DFT results

the reaction CH3CHCH* → CH3CCH* + H* on Ir(111); r2SCAN+rVV10//rev-vdW-DF2 (remark: the same calculation in rev-vdW-DF2 missed its lab check); barrier height from the adsorbed reactant to the transition state 0.18 eV